PtAuAg$_2$ (#166) | optB88-vdW (remark: doubtful: it includes the strain energy of another functional's geometry) | formation energy per atom -0.03 eV per atom
TaSSe, neutral S monovacancy (V$_\text{S}$) in a sheet, 36-atom host supercell, chemical potentials taken from the elemental phases | PBEsol (remark: doubtful) | defect formation enthalpy ΔH$_f$ 2.40 eV
Mg$_4$YPt$_5$ (#123), (110) facet, 9.4 Å thick | PBEsol | E$_{vac}$ − E$_F$ 4.05 eV
ZrP$_2$O$_7$ (zirconium pyrophosphate) (#58), As substituting for P (As$_\text{P}$), site fraction 1/8 | r2SCAN | theoretical maximum gap around the Fermi energy 4.952 eV | theoretical energy gap between occupied and unoccupied states 4.952 eV
CdIn2Se4 (I-42m), neutral Cd vacancy, 28-atom cell, from the pure elements | r2SCAN (remark: doubtful: the cell, or its vacuum, may be too small for this result) | defect formation enthalpy ΔH$_f$ 3.09 eV
tetragonal TbIr2Ge2 (No. 129) | PET-OMat-S (machine-learned potential) | mean atomic volume 18.1 Å^3/atom
Mn$_3$Sn (#194) | r2SCAN (remark: doubtful) | mean atomic volume 16.6 Å^3/atom
MgAu$_2$Sn (#123), neutral B interstitial (B$_\text{i}$), 32-atom host supercell, chemical potentials taken from the elemental phases | r²SCAN+rVV10+SOC (remark: doubtful: it includes the strain energy of another functional's geometry) | defect formation enthalpy ΔH$_f$ 2.05 eV
K2NaSbCl6 (R3), neutral Cl interstitial, 30-atom cell | LDA (remark: doubtful: the run may have ended in a false, metastable or unconverged electronic or spin state) | net spin magnetization integrated over the cell 0.000 μB | largest single-site spin moment (m$_{max}$) 0.000 μB
Sr$_4$Ca$_3$, thin film exposing the (110) face, slab thickness ca. 10 Å, Miller indices {110} in the underlying cubic lattice, Sc substitution at the outermost Ca positions | vdW-DF-cx | theoretical bandgap 0.00 eV
CuGaOS (#14), (001) facet, 8.8 Å thick | HSEsol | CBM depth below vacuum 3.55 eV
Ta$_2$Nb, thin film exposing the (10$\bar{1}$0) face, slab thickness ca. 12 Å, Miller indices {211} in the underlying cubic lattice, Zr substitution at the outermost Ta positions | PBEsol | ⟨d$_{NN}$⟩ 2.807 Å | thickness excluding van der Waals radii 10.73 Å | nearest-neighbour separation between a substitutional atom and the host film 2.852 Å
RbTl$_3$I$_4$ (#65), neutral I monovacancy (V$_\text{I}$) (next to 1 Rb and 5 Tl), 32-atom host supercell, chemical potentials taken from the elemental phases | LDA (remark: doubtful: it includes the strain energy of another functional's geometry) | defect formation enthalpy ΔH$_f$ 3.30 eV
La4Y2C3Se3 (C2/m) | PET-OMat-S (machine-learned potential) | mean atomic volume 23.3 Å^3/atom
ordered Sn$_{0.125}$Ge$_{0.125}$Si$_{0.75}$ (#38) | HISS | theoretical maximum gap around the Fermi energy 0.808 eV | theoretical energy gap between occupied and unoccupied states 0.808 eV
W2VSnS8 (Imm2) | rVV10 | formation energy per atom -0.65 eV per atom